DFT results

AgAl3AsPS2 [Pmc21] | a search for surface states (r²SCAN) | calculated surface E_g with a semi-local functional 2.34 eV
AcNb₄C₄ [I4/m] | r2SCAN | mean atomic volume 14.7 Å^3/atom
KSc3In2Se6 [Cmcm] | r2SCAN | crystallographic density D_x 4.73 g/cm3 | decomposition energy ΔE_d (compound minus competing phases) 25 meV per atom | crystal binding energy relative to isolated atoms 4.28 eV atom⁻¹
SnTa₂TeO₁₀ [P1], (010) surface plane | r2SCAN | E_surf 1.08 J m⁻²